With mBEEF, we obtain for Ba1 S3 V1 (No. 221) (under 2 GPa) (remark: doubtful) a net magnetization of 0.20 μB/atom. With DFT (LDA), we obtain for Mn1 Pd1 Pt3 (No. 44) (remark: not the ground state) a net magnetization of 0.74 μB/atom.